First-principles data

[DFT-r2SCAN] Mg5Pd6Sn in P2/m, #10, lithium-on-palladium substitution (next to 7 Mg, 6 Pd and 1 Sn), 1 in 12: N(E) within ~0.4 eV of EF = 0.350 states/eV per atom
[DFT-PBEsol] Rh3Sn in Pm-3m, Sb substituting for Sn, 1 in 8: N(E) within ~0.4 eV of EF = 1.082 states/eV per atom